According to hybrid DFT (HSE06), La on Al's site next to a vacancy of O in alpha-Al2O3 (R-3c) (net spin 0 μB at charge +2 and 1 μB at charge +1, in a metastable form at charge +1) (remark: such barriers missed their lab check, and real ones can be far lower) has a nonradiative electron capture barrier in the Marcus approximation, charge state +2 before capture of 0.91 eV, a height of the crossing point above the initial-state minimum in the configuration coordinate diagram, hole capture at q = +1 of 1.60 eV and an activation barrier for capture of a hole at charge +1, Marcus model of 1.47 eV.
According to DFT (r2SCAN), Ir on Si's site in diamond cubic Si (Fd-3m) (net spin 0 μB at charge +1 and 1 μB at charge 0) (remark: the carrier changes its orbital on the way; such barriers missed their lab check, and real ones can be far lower) has an activation barrier for capture of a hole at charge 0, Marcus model of 0.29 eV.
According to hybrid DFT (HSE06), the Al-Al pair (Al_{Hf}–Al_{Hf}) in baddeleyite-type HfO2 (μ_tot(q = 0) = 0 μB, μ_tot(q = -1) = 1 μB, q = -1 in a metastable atomic configuration) (remark: a lower electronic state was found; one charge is never the lowest (negative U); the host also self-traps holes; from an extrapolated curve; such barriers missed their lab check, and real ones can be far lower) has an activation barrier for capture of a hole at charge -1, Marcus model of 0.09 eV.
At the DFT (r2SCAN) level, the N-vacancy pair (N_{O}–Vac_{O}) in bixbyite In2O3 (μ_tot(q = +2) = 1 μB, μ_tot(q = +1) = 0 μB, q = +2 in a metastable atomic configuration) (remark: one charge is never the lowest (negative U); from an extrapolated curve; such barriers missed their lab check, and real ones can be far lower) shows a nonradiative electron capture barrier in the Marcus approximation, charge state +2 before capture of 0.20 eV.
At the DD-r²SCAN level, Fe on Ti's site in anatase TiO2 (I41/amd) (net spin 4 μB at charge +2 and 3 μB at charge +1) (remark: the same atoms are lower as another defect; the spin is unsure; the carrier changes its orbital on the way; the host also self-traps holes; such barriers missed their lab check, and real ones can be far lower) shows an activation barrier for capture of a hole at charge +1, Marcus model of 0.01 eV.
At the DD-r²SCAN level, substitutional Ir on the Zr site in baddeleyite (ZrO2) (net magnetization 1 μB (q = 0), 0 μB (q = -1)) (remark: the host also self-traps holes; such barriers missed their lab check, and real ones can be far lower) shows an activation barrier for capture of a hole at charge -1, Marcus model of 1.36 eV.
At the HISS level, the Mg-H pair (Mg_{Hf}–H_{i}) in ZrHfO4 (Pc) (μ_tot(q = 0) = 1 μB, μ_tot(q = -1) = 0 μB, q = 0 in a metastable atomic configuration) (remark: one charge is never the lowest (negative U); the carrier changes its orbital on the way; the host also self-traps holes; such barriers missed their lab check, and real ones can be far lower) shows an activation barrier for capture of a hole at charge -1, Marcus model of 0.03 eV.
According to HISS, B on C's site next to interstitial H in 4H-SiC (P63mc) (on the quasi-cubic site of C, net spin 1 μB at charge -1 and 0 μB at charge -2) (remark: one charge is never the lowest (negative U); the pair isn't bound at some charges; other motions may carry the capture; the carrier moves to other atoms on the way, and a lower barrier may exist; one vibration describes it poorly; from an extrapolated curve; such barriers missed their lab check, and real ones can be far lower) has an activation barrier for capture of a hole at charge -2, Marcus model of 0.18 eV.
At the hybrid DFT (HSE06) level, Ni on Ti's site in tetragonal SrTiO3 (I4/mcm) (net spin 0 μB at charge 0 and 1 μB at charge -1) (remark: one charge is never the lowest (negative U); the carrier changes its orbital on the way; depends on the cell's size; may include a distortion of the host itself; such barriers missed their lab check, and real ones can be far lower) shows a nonradiative electron capture barrier in the Marcus approximation, charge state 0 before capture of 0.34 eV, a height of the crossing point above the initial-state minimum in the configuration coordinate diagram, hole capture at q = -1 of 0.02 eV and an activation barrier for capture of a hole at charge -1, Marcus model of 0.02 eV.
At the DD-r²SCAN level, P on O's site in rutile SnO2 (P42/mnm) (net spin 0 μB at charge +7 and 1 μB at charge +6, in a metastable form at charge +6) (remark: it has rearranged away from the named sites; one charge is never the lowest (negative U); an unsure charge correction; from an extrapolated curve; such barriers missed their lab check, and real ones can be far lower) shows a nonradiative electron capture barrier in the Marcus approximation, charge state +7 before capture of 0.31 eV and an activation barrier for capture of a hole at charge +6, Marcus model of 0.28 eV.